First-principles data

r²SCAN+U ΔSCF estimate gives K₂SiH₃Br in R3m, rhombohedral (site: K2) an estimated depth of Eu²⁺'s 5d level below the conduction band of 1.25 eV.